DFT results

According to PET-OMAD-S (machine-learned potential), rhombohedral KGeP (space group R3m, #160) (remark: without LO-TO splitting) has a highest Γ-point phonon frequency of 340 1/cm.
At the LDA level, cubic CdSiF6 (space group Fm-3m, #225) shows a CBM effective mass of 0.53 m0.